Calculated properties

| formula | theory | result |
|---|---|---|
| CaMg2Sb2(0001) with a MgO2H2(0001) overlayer | r²SCAN+rVV10 with HSE06 band edges | VBO (MgO2H2 relative to CaMg2Sb2) -4.66 eV; CBO (MgO2H2 relative to CaMg2Sb2) 0.713 eV |
| Si(110) with a RuTe2(100) overlayer, coincidence cell 2 | r²SCAN+rVV10 with HSE06 band edges | VBO (RuTe2 relative to Si) -0.752 eV; CBO (RuTe2 relative to Si) -1.17 eV |
| Ca3SnO(100) with a SiC(100) [F-43m] overlayer | r²SCAN+rVV10 with HSE06 band edges | VBO (SiC relative to Ca3SnO) -1.46 eV; CBO (SiC relative to Ca3SnO) 0.527 eV |
| cubic C(111) with a Ca2SnO4(010) overlayer | r²SCAN+rVV10 with HSE06 band edges | VBO (Ca2SnO4 relative to C) -0.862 eV; CBO (Ca2SnO4 relative to C) -1.69 eV |
| rhombohedral Ga2O3(0001) with a ZnGeO3(0001) overlayer | r²SCAN+rVV10 with HSE06 band edges | VBO (ZnGeO3 relative to Ga2O3) -0.370 eV; CBO (ZnGeO3 relative to Ga2O3) -0.542 eV |
| Cs2PtC2(10-10) with a MgAl2O4(110) overlayer | r²SCAN+rVV10 with HSE06 band edges | VBO (MgAl2O4 relative to Cs2PtC2) -4.51 eV; CBO (MgAl2O4 relative to Cs2PtC2) 1.24 eV |
| P4/nmm WO3(001) on Fd-3m Si(110), fit 3 | r²SCAN+rVV10 with HSE06 band edges | VBO (WO3 relative to Si) -1.66 eV; CBO (WO3 relative to Si) -1.11 eV |
| Ar(110) with an YPtSb(110) overlayer | r²SCAN+rVV10 with HSE06 band edges | VBO (YPtSb relative to Ar) 7.96 eV; CBO (YPtSb relative to Ar) -1.81 eV |
| SrO(100) with a Sr3V2O8(01-12) overlayer | r²SCAN+rVV10 with HSE06 band edges | VBO (Sr3V2O8 relative to SrO) -2.00 eV; CBO (Sr3V2O8 relative to SrO) -1.54 eV |
| GeS(100) with a PbSe(100) overlayer, coincidence cell 2 | r²SCAN+rVV10 with HSE06 band edges | VBO (PbSe relative to GeS) 0.313 eV; CBO (PbSe relative to GeS) -1.07 eV |
| BaCu2Se2(001) with a SiC(110) [F-43m] overlayer | r²SCAN+rVV10 with HSE06 band edges | VBO (SiC relative to BaCu2Se2) -0.773 eV; CBO (SiC relative to BaCu2Se2) -0.239 eV |
| HfS3(001) with a monoclinic HfZrO4(001) [ferroelectric hafnia (100)] overlayer | r²SCAN+rVV10 with HSE06 band edges | VBO (HfZrO4 relative to HfS3) -2.12 eV; CBO (HfZrO4 relative to HfS3) 1.66 eV |